cubic spinel cobalt ferrite | r2SCAN+U | cell volume per atom: 10.8 Å^3/atom
Ta₅Ge₃B in P6₃/mcm, hexagonal, (213̄0) slab | r2SCAN+rVV10 | work function: 4.59 eV
Mg₃V₂O₈ (magnesium orthovanadate) in C2/m, monoclinic | HSE06 | calculated electronic band gap: 4.71 eV [experiment: Mg3V2O8 (Cmce): optical gap = 3.85 eV (fundamental absorption boundary, optical absorption)]
LaLuO3 in Pnma, (100) surface | r²SCAN | E_surf: 1.18 J m⁻²
La₄B₆O₁₅ in C2/c, monoclinic | r²SCAN | static dielectric constant ε0: 14.4
rock salt yttrium monobismuthide | PBEsol | formation energy per atom: -0.97 eV/atom [experiment: formation enthalpy = -44 kcal/mol (NaCl type)]
Zr₃Al in Pm3̄m, cubic | r²SCAN | elongation of the equilibrium morphology: 1 | Wulff shape flatness: 1 | area fraction of the dominant facet family in the Wulff shape: 30.4 % | mean surface energy of the equilibrium morphology: 1.86 J m⁻² | energy of formation for a particle 5 nanometres in size: -0.007 eV/atom | Wulff shape sphericity Ψ: 0.97
GaAl3Sb4 in I-42m | r2SCAN+rVV10 | cell volume per atom: 29.0 Å^3/atom